{"formula": "Mo3W3Si2", "sg": "R32", "case": "+2% biaxial strain in the (0001) plane, other dimensions held", "xc": "DFT-PBEsol", "density of states within about 0.2 eV of the Fermi energy [states/eV per atom]": 0.478, "E_strain [meV atom⁻¹]": 22.12, "average in-plane stress (tensile positive) [GPa]": 11.64}
{"formula": "La2Pt3ZnSn4", "sg": "P-4m2", "case": "+3% biaxial strain in the (001) plane, other dimensions held", "xc": "DFT-PBEsol", "density of states within about 0.2 eV of the Fermi energy [states/eV per atom]": 0.445, "average in-plane stress (tensile positive) [GPa]": 5.633}
{"formula": "La-Ni-Ga compound LaNi₂Ga", "sg": "P6₃/mmc, No. 194", "xc": "DFT-HSE06", "density of states within about 0.2 eV of the Fermi energy [states/eV per atom]": 0.546, "VRH shear modulus G [GPa]": 30.76, "aggregate Young's modulus Y (VRH) [GPa]": 82.76, "elastic stiffness constant C11 [GPa]": 164.7, "elastic stiffness constant C12 [GPa]": 76.89, "elastic stiffness constant C13 [GPa]": 57.48}
{"formula": "SrCaP4", "sg": "C2", "case": "at 2 GPa", "xc": "vdW-DF3-opt1", "remark": "doubtful: the k-mesh, or the interpolation on it, may be too coarse", "density of states within about 0.2 eV of the Fermi energy [states/eV per atom]": 0.273}
{"formula": "Fe-Co-Pd-Ni compound FeCoPdNi", "sg": "P2/m, No. 10", "case": "ε_biax = -0.5% in the (001) plane", "xc": "WC", "density of states within about 0.2 eV of the Fermi energy [states/eV per atom]": 0.896, "⟨v_F⟩ [10⁵ m/s]": 3.282, "electron spin polarization in an energy window around E_F [%]": -67.78, "highest spin magnetic moment among all atomic sites [μ_B]": 2.890, "E_strain [meV atom⁻¹]": 0.828, "average in-plane stress (tensile positive) [GPa]": -2.450}
{"formula": "Mo-Au compound Mo₃Au", "sg": "Pm3̄n, No. 223", "xc": "DFT-HSE06", "density of states within about 0.2 eV of the Fermi energy [states/eV per atom]": 0.584}
{"formula": "GaHgSSe", "sg": "P6₃mc, No. 186", "xc": "BEEF-vdW", "density of states within about 0.2 eV of the Fermi energy [states/eV per atom]": 0.381}
{"formula": "Pd-Cu-Sn compound PdCu₅Sn₂", "sg": "Pmm2, No. 25", "xc": "DFT-HSE06", "density of states within about 0.2 eV of the Fermi energy [states/eV per atom]": 0.233}
{"formula": "tantalum nitride (Ta₄N₅)", "sg": "I4/m, No. 87", "case": "ε_biax = -1% in the (100) plane", "xc": "DFT (LDA)", "density of states within about 0.2 eV of the Fermi energy [states/eV per atom]": 0.178}
{"formula": "magnesium lanthanum iridium germanide (MgLaIrGe₂)", "sg": "I4̄m2, No. 119", "case": "under uniaxial strain of +3.6% in the [001] direction, other dimensions fixed", "xc": "rMGGAC", "density of states within about 0.2 eV of the Fermi energy [states/eV per atom]": 0.425}
{"formula": "titanium vanadium sulfide (TiVS₄)", "sg": "P3̄m1, No. 164", "case": "using the HfVS₄ cell parameters", "xc": "MS-B86bl", "density of states within about 0.2 eV of the Fermi energy [states/eV per atom]": 0.331, "electron spin polarization in an energy window around E_F [%]": 90.58, "highest spin magnetic moment among all atomic sites [μ_B]": 1.324}
{"formula": "cobalt titanium sulfide (CoTi₂S₄)", "sg": "C2/m, No. 12", "xc": "GFN1-xTB (tight binding)", "remark": "doubtful: it relaxed to a cell whose proportions differ from the given one's by over 8%", "density of states within about 0.2 eV of the Fermi energy [states/eV per atom]": 1.908}